Simulation summary

V2P (Pnma)
functional: r2SCAN
small-sphere absorption in water over the 400–700 nm range: 13 μm²/μm³
small-sphere absorption in water over the 700–1350 nm range: 4.6 μm²/μm³

Ba2Pt2Sb (C2/c)
functional: r2SCAN+rVV10
small-sphere absorption in water over the 400–700 nm range: 17 μm²/μm³
small-sphere absorption in water over the 700–1350 nm range: 4.9 μm²/μm³

HfRhAl2 (Cmcm)
functional: r2SCAN
small-sphere absorption in water over the 400–700 nm range: 17 μm²/μm³
small-sphere absorption in water over the 700–1350 nm range: 5.1 μm²/μm³

V3GaN (Pm-3m)
functional: r2SCAN
small-sphere absorption in water over the 400–700 nm range: 12 μm²/μm³
small-sphere absorption in water over the 700–1350 nm range: 5.6 μm²/μm³